First-principles data

Compound	Space group	Case	Method	Ionization energy [eV]
BaAl2Ti2O8	P-3	(10-11) surface, 12.3 Å film	HSEsol+SOC	7.57
Bi3GaO6(001) surface	P2_1/c	8.1 Å film	DFT-PBEsol	5.28